[r²SCAN] CoNiRu4Ta2 [P4/mmm], uniaxial [001] strain of -1% (remark: doubtful): strain energy Es = 0.773 meV/atom
[r²SCAN] Al2Au5Ca2 [P4/mmm], under biaxial strain of -1% in the (100) plane: strain energy Es = 1.915 meV/atom, mean in-plane stress σ∥ (positive = tensile) = -1.369 GPa
[PET-OMat-S (machine-learned potential)] Zr3In2Ga [P4/mmm], -2.25% uniaxial strain along [100], other dimensions held: strain energy Es = 5.334 meV/atom, σ (uniaxial, tension positive) = -3.738 GPa
[Stillinger-Weber (force field)] Hg5S2Te4Zn [P3m1], uniaxial [1-100] strain of +1%: strain energy Es = 0.424 meV/atom, σ (uniaxial, tension positive) = 0.466 GPa
[r²SCAN] PdPbI6 [R-3m], -0.75% biaxial strain in the (0001) plane: strain energy Es = 0.250 meV/atom, mean in-plane stress σ∥ (positive = tensile) = -0.137 GPa
[GFN1-xTB (tight binding)] In4N3P [Cm], under biaxial strain of +2.4% in the (001) plane: strain energy Es = 7.642 meV/atom, mean in-plane stress σ∥ (positive = tensile) = 2.593 GPa
[PET-MAD-S 1.6 (machine-learned potential)] MoAsP [Pca21], -1% biaxial strain in the (001) plane: strain energy Es = 2.839 meV/atom, mean in-plane stress σ∥ (positive = tensile) = -2.940 GPa
[SevenNet-0 (machine-learned potential)] InGaAlSb3 [Cm], -1.5% uniaxial strain along [001]: strain energy Es = 0.708 meV/atom, σ (uniaxial, tension positive) = -0.461 GPa
[PBEsol] Ge2IrPtSi2 [R-3m], under biaxial strain of +2.4% in the (0001) plane (remark: doubtful): strain energy Es = 9.940 meV/atom
[PET-OMAD-S (machine-learned potential)] MoNi4 [I4/m], +2% biaxial strain in the (110) plane: strain energy Es = 8.939 meV/atom, mean in-plane stress σ∥ (positive = tensile) = 6.254 GPa
[EAM (force field)] Fe2Pd2Ni5 [C2/m], +3% biaxial strain in the (010) plane: strain energy Es = 5.825 meV/atom, mean in-plane stress σ∥ (positive = tensile) = 2.035 GPa
[MACE-MPA-0 (machine-learned potential)] Al2Ru [I4/mmm], uniaxial [001] strain of +0.5%: strain energy Es = 0.273 meV/atom, σ (uniaxial, tension positive) = 1.266 GPa
[r²SCAN+D3(BJ)] Pt2S6Zr [C2/m], uniaxial [010] strain of -1%: strain energy Es = 1.075 meV/atom, σ (uniaxial, tension positive) = -1.684 GPa
[PET-OMat-S (machine-learned potential)] tetragonal O4TiZn2, under biaxial strain of +1.5% in the (001) plane: strain energy Es = 2.764 meV/atom, mean in-plane stress σ∥ (positive = tensile) = 2.603 GPa
[PBEsol] BeNa2P2Pb [P3m1], -3% (0001) biaxial strain, out-of-plane dimension fixed: strain energy Es = 18.59 meV/atom, mean in-plane stress σ∥ (positive = tensile) = -4.702 GPa
[SevenNet-l3i5 (machine-learned potential)] Cd4HgSe3Te2 [Cm], under biaxial strain of +1.5% in the (100) plane: strain energy Es = 2.826 meV/atom, mean in-plane stress σ∥ (positive = tensile) = 0.915 GPa